Calculated properties

| Crystal | Symmetry | Case | measured | Method | Result |
|---|---|---|---|---|---|
| rhombohedral Sc2Ta6Be2C9 | #166 | - | - | r2SCAN meta-GGA | volumetric mass density 10.63 g cm⁻³; energy relative to competing phases 40 meV/atom; cohesive energy 7.63 eV per atom; DOS(EF) 0.18 per eV per atom |
| tetragonal Li2PtH2 | #139 | - | - | r2SCAN meta-GGA | volumetric mass density 7.07 g cm⁻³; energy relative to competing phases -30 meV/atom; DOS(EF) 0.09 per eV per atom |
| cubic Li2CdSb | #225 | - | - | r2SCAN meta-GGA | volumetric mass density 5.32 g cm⁻³; cohesive energy 2.13 eV per atom; DOS(EF) 0.24 per eV per atom |
| monoclinic CdP8Te | #7 | - | - | r2SCAN+rVV10 | volumetric mass density 3.48 g cm⁻³; energy relative to competing phases 17 meV/atom; cohesive energy 3.31 eV per atom |
| Zn4Te3S | Pmn21 | - | - | r2SCAN+rVV10 | volumetric mass density 5.47 g cm⁻³; energy relative to competing phases 28 meV/atom; cohesive energy 2.78 eV per atom |
| tetragonal MnPdGa4 | #125 | - | - | r2SCAN meta-GGA | volumetric mass density 7.41 g cm⁻³; energy relative to competing phases 115 meV/atom; cohesive energy 3.32 eV per atom; DOS(EF) 0.36 per eV per atom |
| K2PtBr4 | P4/mmm | - | - | rev-vdW-DF2 | volumetric mass density 4.27 g cm⁻³; energy relative to competing phases 40 meV/atom |
| rhombohedral RhPd4Pt3 | #166 | - | - | GGA-PBE | volumetric mass density 15.19 g cm⁻³; cohesive energy 4.66 eV per atom; DOS(EF) 1.98 per eV per atom |
| triclinic Ge(AsO4)(OH)·H2O | #2 | - | - | r2SCAN+rVV10 | volumetric mass density 3.74 g cm⁻³; energy relative to competing phases 24 meV/atom; cohesive energy 4.18 eV per atom |
| α-NiS | P63/mmc | - | density = 5.5 g/cm³ (NiAs type); NiS (phase not stated): cohesive energy = 189 kcal/mol | r2SCAN+rVV10 | volumetric mass density 5.43 g cm⁻³; energy relative to competing phases -26 meV/atom; cohesive energy 4.50 eV per atom |
| tetragonal KCo2Sn2 | #139 | NSP calculation | - | r2SCAN meta-GGA | volumetric mass density 5.75 g cm⁻³; cohesive energy 3.13 eV per atom; DOS(EF) 0.90 per eV per atom |
| PdRhSe2I2 | C2/m | - | - | rev-vdW-DF2 | volumetric mass density 6.40 g cm⁻³; DOS(EF) 0.30 per eV per atom |
| hexagonal V3Fe2Ge3B | #193 | - | - | GGA-PBEsol | volumetric mass density 7.69 g cm⁻³; DOS(EF) 1.01 per eV per atom |
| orthorhombic Hf3Ni2PtSn3 | #44 | - | - | r2SCAN meta-GGA | volumetric mass density 11.32 g cm⁻³; energy relative to competing phases 15 meV/atom; cohesive energy 5.67 eV per atom |
| tetragonal La2CoO4 | #139 | - | - | r2SCAN+U | volumetric mass density 6.51 g cm⁻³ |
| rhombohedral Cs2AcSe2 | #166 | - | - | r2SCAN meta-GGA | volumetric mass density 4.32 g cm⁻³; energy relative to competing phases 25 meV/atom; cohesive energy 3.65 eV per atom; DOS(EF) 0.51 per eV per atom |